DFT results

capacitor stack at 0 V (film: wurtzite Al₀.₆₇Sc₀.₃₃N (0001), both electrodes: Zr-terminated ZrB₂ (0001)), 8 cation planes thick, ordered alloy with zigzag chains of the rarer cation, AlB2-type ZrB2 strained to fit the film, abrupt single-domain model, planes counted from the interface that the polarization points away from
functional: r²SCAN+rVV10
remark: not checked against measurements
average cation Bader charge in cation layer 1: 2.15 e
average cation Bader charge in cation layer 2: 2.22 e
average cation Bader charge in cation layer 3: 2.23 e
average cation Bader charge in cation layer 4: 2.23 e
average cation Bader charge in cation layer 5: 2.23 e
average cation Bader charge in cation layer 6: 2.23 e

antipolar orthorhombic (Pbca) ZrO2 with Gd on 6.25% of the cation sites, Ti on 3.12% of the cation sites and compensating vacancies on 1.56% of the O sites, stress-free, one quasi-random Zr29Gd2TiO63 cell
functional: DFT (PBEsol)
remark: not checked against measurements
total energy difference with respect to the polar Pca2_1 polymorph: -7.1 meV per formula unit

RuSc₂Si₂ (C2/m), r2SCAN structure, axes b < c < a
functional: HSE06 + Boltzmann transport with a constant mean free path
remark: not checked against measurements
orbital MR (B ⊥ I, Bλ = 100 T nm, three-axis average): 2.3 %
orbital MR (B ⊥ I, Bλ = 1000 T nm, three-axis average): 75 %
ordinary (orbital) longitudinal magnetoresistance averaged over three axes at a field–mean-free-path product of 100 T nm: 1.2 %
ordinary (orbital) longitudinal magnetoresistance averaged over three axes at a field–mean-free-path product of 1000 T nm: 28 %

gaseous C6F5, name: pentafluorophenyl radical
functional: r²SCAN-D4//ωB97X-D3(BJ)
remark: this method's mean absolute error is over its lab check's limit
electron affinity (adiabatic): 2.99 eV

an isolated pair of neutral Rb and Ir atoms, lowest electronic state found, relative to the separate atoms
functional: scalar-relativistic Hartree-Fock
remark: not checked against measurements
pair potential V(r) at r = 0.8 Å: 614.9 eV
pair potential V(r) at r = 0.9 Å: 378.1 eV
pair potential V(r) at r = 1 Å: 234.7 eV

elementary step SiCl2CH3* → SiClCH3* + Cl* at the Co/Si-terminated (100) surface of CoSi
functional: RPBE//rev-vdW-DF2
remark: not checked against measurements
surface reaction energy ΔE, each adsorbate in its own cell: 0.17 eV

process SbFCl(g) + e⁻ → SbF(g) + Cl⁺(g) + 2e⁻
functional: B2GP-PLYP-D3(BJ)//ωB97X-D3(BJ)
remark: not checked against measurements
0 K thermochemical limit for the reaction: 16.16 eV

monoclinic HfO2(001) on amorphous SiO2, O atom (bonded to 1 Si at 1.65 Å and 2 Hf at 2.11 to 2.27 Å; 2.4 Å from the defect's centre; 0.1 Å into the amorphous SiO2 from the interface) at an O vacancy (charge 0; 0.5 Å into the monoclinic HfO2 from the interface) in a stack
functional: PBEsol ΔSCF on HSE06 geometries
remark: atoms' shifts narrowly missed their lab check; one small model of the interface
ΔEB(O 1s) relative to the same atom in the defect-free system: 0.00 eV
initial-state component of the O 1s CLS vs. the same atom in the defect-free cell: 0.11 eV
O 1s chemical shift due to final-state effects, relative to the same atom in the defect-free system: -0.11 eV

Al(dmap) adsorbed on Ni(111), dmap: 1-dimethylamino-2-propoxide
functional: RPBE//rev-vdW-DF2
remark: the same calculation in rev-vdW-DF2 missed its lab check
energy of formation from Al(s), CH₄(g), H₂O(g), NH₃(g) and H₂(g): 3.56 eV

polar orthorhombic HfO₂ (Pca2₁), aluminum substitutional on hafnium
functional: DD-RSH-CAM
remark: this method missed its lab check
(+/-) charge transition level above the VBM: 2.05 eV
(+/-) charge transition level below the CBM: 5.05 eV

amorphous Al₂O₃ surface with OH at an areal density of 7.2 nm⁻², surface O atom (bonded to 2 H and Al; donating an H bond to O; level with the adsorbate-free surface's top heavy atom) beside reacted HCOOH (split into CHO2 (on Al) and H (on O)), coverage 0.90 per nm²
functional: r²SCAN ΔSCF on r²SCAN+rVV10 geometries
remark: one small patch, and a learned potential made the glass; the surface is metastable, as it has a lower form; other products may be lower
O 1s binding energy (referenced to the vacuum level of the adsorbate-free surface, calibrated to one measured line): 539.62 eV
O 1s BE shift from the substrate signal: 3.58 eV
initial-state term of ΔEB(O 1s) relative to the substrate line: 2.24 eV
screening component of the substrate-referenced oxygen 1s binding-energy shift: 1.34 eV

reaction TiH₂F₂(g) → TiHF₂(g) + H(g)
functional: CCSD(T)//ωB97X-D3(BJ)
remark: not checked against measurements
bond strength (BDE, 0 K): 2.44 eV